First-principles data

With PBEsol on HSE06 geometries, we obtain for C on O's site next to a vacancy of O in monoclinic ZrO2 [P21/c] (charge -1, spin 1/2, on the O site with 4 Zr at a mean 2.21 Å and the O site with 3 Zr at a mean 2.09 Å, about C1 symmetry, nucleus: Zr with 5 O at 2.07 to 2.32 Å and 1 C at 2.10 Å, 3.47 Å from the atom with the most spin) (remark: hardly checked against measurements for such a metal; much of the isotropic part may be the PAW potential's error; the isotropic part is numerically unsure by about 3 MHz; the orbital term is left out, and may be large; the isotropic part lacks core polarization) a ⁹¹Zr Fermi contact term A_iso of -8.45 MHz. Calculations on Al on Zr's site in HfZrO4 [Pc] (polar orthorhombic phase, Hf and Zr in alternate (001) planes, charge +1, spin 1, about C1 symmetry, nucleus: Zr with 7 O at 2.00 to 2.51 Å, 2.51 Å from the atom with the most spin) with r²SCAN on HSE06 geometries (remark: a lower, rearranged state exists; the isotropic part is numerically unsure by about 3 MHz; the isotropic part lacks core polarization; in a test radical the isotropic part was over 25% off the all-electron value) yield a ⁹¹Zr Fermi contact term A_iso of 2.60 MHz.